Calculated properties

amorphous Er0.6La0.4O1.5 on GaN / dielectric-dependent PBE0 (remark: a learned potential made the glass; 4f levels left out) / calculated E_g,ins 5.447 eV
ZnS (110) [F-43m] on AgGaTe2 (101) [I-42d] / r²SCAN+rVV10 / separation work 0.29 J/m^2 / minimum distance across the interface d_min 2.59 Å / dipole potential step across the interface 0.01 eV
Ag2BaGeS4 (110) [I-42m] on RbSmSe2 (11-20) [R-3m] / r²SCAN+rVV10 / separation work 1.06 J/m^2 / minimum distance across the interface d_min 2.51 Å / dipole potential step across the interface 0.51 eV
Fm-3m ScS(100) on Fm-3m NaF(100) / r²SCAN+rVV10 / minimum distance across the interface d_min 2.98 Å / dipole potential step across the interface 0.67 eV
LiF (001) covered by Pd (001) / r²SCAN+rVV10 (remark: this method failed a lab check: a work of adhesion's change between two substrates) / ideal work of separation (W_sep) 0.49 J/m^2 / adhesion work (no more than twice the surface energy of the metal) 0.49 J/m^2 / contact angle (CA) 140 °
TiSi2 (010) [Fddd] on Ge2Sb2Te5 (0001) [P-3m1] / r²SCAN+rVV10 / minimum distance across the interface d_min 2.81 Å / dipole potential step across the interface -0.01 eV
P63/mmc Zr(0001) on I41/a SrWO4(101) / r²SCAN+rVV10 with HSE06 band edges (remark: this method failed a lab check: a barrier's change between two metals on one substrate) / n-type Schottky barrier 0.87 eV / p-type Schottky barrier 5.08 eV
Nb5B6 (010) [Cmmm] on BaZnOS (010) [Cmcm] / r²SCAN+rVV10 / minimum distance across the interface d_min 2.47 Å / dipole potential step across the interface 0.66 eV
TiSb2 (112) [I4/mcm] on KInTe2 (211) [I4/mcm] / r²SCAN+rVV10 / minimum distance across the interface d_min 2.80 Å / dipole potential step across the interface 0.72 eV
tetragonal zirconia-structured HfO2 (101) covered by Al (111) / r²SCAN+rVV10 with HSE06 band edges / n-type Schottky barrier 2.08 eV; vs measured: Al on HfO2: Schottky barrier for electrons 2.3 eV (film, zero-field, Al/HfO2/SiO2/Si stack, internal photoemission)
monolayer α-In2Se3 (tetrahedral In down)/PdTe2 / r²SCAN+rVV10 with HSE06 band edges (remark: this method failed a lab check: a barrier's change between two contacts, against spectra) / n-type Schottky barrier 0.674 eV / p-type Schottky barrier 0.864 eV
BaMoO3 (100) [Pm-3m] on SrNb2O6 (011) [P21/c] / r²SCAN+rVV10 / minimum distance across the interface d_min 1.92 Å / dipole potential step across the interface 0.24 eV